Calculated properties

We ran r²SCAN+rVV10 on C₁₀H₉N₃ in P1̄ and found that its splitting of the top two valence bands is 0.25 eV.

We ran r2SCAN on Ba₃In₂MoO₉ in P3̄m1 and found that its splitting of the top two valence bands is 0.00 eV.

When KH₂Cl₃ in C2/c is calculated with r2SCAN, the splitting of the top two valence bands is 0.00 eV.

We ran r2SCAN on Tl₂V₈O₂₁ in C2/m and found that its splitting of the top two valence bands is 0.04 eV.